According to DFT (r2SCAN), a (101)-oriented surface of FeNiSi4 (P4/mmm, #123) (slab: large) has an E_ads(H) from r2SCAN of -0.59 eV, an E_ads(S) from r2SCAN of -1.15 eV and a r2SCAN-calculated ΔΔE_ads(H − S) of 0.57 eV.
At the DFT (r2SCAN) level, the (100) surface of Mn6AlSi (P4/mmm) shows an E_ads(H) from r2SCAN of -0.69 eV, an E_ads(N) from r2SCAN of -2.15 eV and a r2SCAN-calculated ΔΔE_ads(H − N) of 1.47 eV.
According to DFT (r2SCAN), a (001)-oriented surface of pentacopper silicide (C2/m, #12) (slab: large) has an E_ads(H) from r2SCAN of 0.26 eV.
At the DFT (r2SCAN) level, the (001) surface of HfGe (I41/amd) shows an E_ads(H) from r2SCAN of 0.30 eV.
At the DFT (r2SCAN) level, a (011)-oriented surface of CoNi3Ge4 (Pm, #6) (slab: large) shows an E_ads(H) from r2SCAN of -0.27 eV, an E_ads(S) from r2SCAN of -1.12 eV and a r2SCAN-calculated ΔΔE_ads(H − S) of 0.84 eV.
According to DFT (r2SCAN), a (001)-oriented surface of MgRuRhIrGeSi (Pnma, #62) has an E_ads(H) from r2SCAN of -0.65 eV, an OH adsorption energy (r2SCAN) of -0.28 eV and an atomic hydrogen adsorption energy minus OH adsorption energy from the r²SCAN meta-GGA of -0.37 eV.
According to DFT (r2SCAN), a (112)-oriented surface of alpha-molybdenum monoboride has an E_ads(H) from r2SCAN of -0.29 eV, an E_ads(N) from r2SCAN of -1.05 eV and a r2SCAN-calculated ΔΔE_ads(H − N) of 0.76 eV.
According to DFT (r2SCAN), Pd2PtB (Pnma, #62) (remark: −0.57 eV and −0.66 eV on other faces) has an E_ads(H) from r2SCAN of -0.45 eV.
At the DFT (r2SCAN) level, a (001)-oriented surface of Ni2SiAs (P2_1/m, #11) (slab: large) shows an E_ads(H) from r2SCAN of 0.00 eV.
According to DFT (r2SCAN), the (101) surface of L10 NiPt (P4/mmm) (slab: large) has an E_ads(H) from r2SCAN of -0.43 eV, an E_ads(O) from r2SCAN of 0.63 eV and a r2SCAN-calculated ΔΔE_ads(H − O) of -1.06 eV.
At the DFT (r2SCAN) level, the (110) surface of MnCo3Al2 (P4/mmm) shows an E_ads(H) from r2SCAN of -0.88 eV, an E_ads(Cl) from r2SCAN of -1.89 eV and a r2SCAN-calculated ΔΔE_ads(H − Cl) of 1.01 eV.
At the DFT (r2SCAN) level, a (001)-oriented surface of NaSr3Fe8As8 (C2/m, #12) (slab: large) shows an E_ads(H) from r2SCAN of 0.27 eV, a CO adsorption energy (r2SCAN) of -0.05 eV and an atomic hydrogen adsorption energy minus CO adsorption energy from the r²SCAN meta-GGA of 0.32 eV.
At the DFT (r2SCAN) level, the (110) surface of CsCl-type RhIn (Pm-3m) (slab: large) shows an E_ads(H) from r2SCAN of -0.44 eV, an E_ads(S) from r2SCAN of -1.16 eV and a r2SCAN-calculated ΔΔE_ads(H − S) of 0.72 eV.
At the DFT (r2SCAN) level, a (112)-oriented surface of Fe3B4 (Immm, #71) shows an E_ads(H) from r2SCAN of -0.56 eV.
At the DFT (r2SCAN) level, a (0001)-oriented surface of 1T-iridium ditelluride (slab: large) shows an E_ads(H) from r2SCAN of 0.32 eV, an OOH adsorption energy (r2SCAN) of 4.13 eV and an atomic hydrogen adsorption energy minus OOH adsorption energy from the r²SCAN meta-GGA of -3.80 eV.
At the DFT (r2SCAN) level, a (101)-oriented surface of westerveldite (iron arsenide) (slab: large) shows an E_ads(H) from r2SCAN of -0.21 eV, a CO adsorption energy (r2SCAN) of -1.24 eV and an atomic hydrogen adsorption energy minus CO adsorption energy from the r²SCAN meta-GGA of 1.03 eV.
At the DFT (r2SCAN) level, the (010) surface of Zr6CuSi8S4 (Cmcm) (slab: large) shows an E_ads(H) from r2SCAN of 0.80 eV, a CO adsorption energy (r2SCAN) of -0.45 eV and an atomic hydrogen adsorption energy minus CO adsorption energy from the r²SCAN meta-GGA of 1.25 eV.
At the DFT (r2SCAN) level, a (010)-oriented surface of Ti2Si3S (Cmcm, #63) (slab: large) shows an E_ads(H) from r2SCAN of 0.38 eV.
According to DFT (r2SCAN), the (150) surface of Ti2ZnO (Cmcm) has an E_ads(H) from r2SCAN of -0.84 eV, an OH adsorption energy (r2SCAN) of -1.90 eV and an atomic hydrogen adsorption energy minus OH adsorption energy from the r²SCAN meta-GGA of 1.07 eV.
According to DFT (r2SCAN), a (001)-oriented surface of HfZr2Pd3 (P4mm, #99) (slab: large) has an E_ads(H) from r2SCAN of -0.42 eV.
According to DFT (r2SCAN), a (111)-oriented surface of PtSi2 (Fm-3m, #225) (slab: large) has an E_ads(H) from r2SCAN of -0.48 eV, a CO adsorption energy (r2SCAN) of -0.36 eV and an atomic hydrogen adsorption energy minus CO adsorption energy from the r²SCAN meta-GGA of -0.11 eV.
At the DFT (r2SCAN) level, the (103) surface of Mn2FeGaAl2 (P4/mmm) (slab: large) shows an E_ads(H) from r2SCAN of -0.50 eV.
According to DFT (r2SCAN), Ni6Zn2Ga3Al (P3m1) (slab: large) has an E_ads(H) from r2SCAN of -0.57 eV, a CH3 adsorption energy (r2SCAN) of 0.69 eV and an atomic hydrogen adsorption energy minus CH3 adsorption energy from the r²SCAN meta-GGA of -1.26 eV.
At the DFT (r2SCAN) level, a (100)-oriented surface of titanium nitride (slab: large) shows an E_ads(H) from r2SCAN of 0.25 eV.